Simulation summary

Q: What does HSE06 hybrid DFT give for S2 Te1 Zn3 (space group I-4m2) (+2.4% biaxial strain parallel to (001))?
A: The εzz (z normal to the (001) plane) is -2.932 %.

Task: estimate the r2SCAN meta-GGA result for F6 Ra1 Sn1 (space group R-3) (P = 3 GPa).
Answer: volume 14.5 A^3/atom

Q: What does HSE06 hybrid DFT give for Sr3Al2O6 (tristrontium aluminate) (space group I4/mmm)?
A: The calculated smallest direct gap is 3.862 eV.
Experimentally, Sr3Al2O6 (Pa-3) has a band gap of 6.3 eV.

Q: What does rVV10 give for Br6 F3 Lu2 Y1 (space group C2/m) (under uniaxial strain of +1% in the [001] direction, other dimensions fixed) (remark: without LO-TO splitting)?
A: The highest Γ-point phonon frequency is 501 cm⁻¹.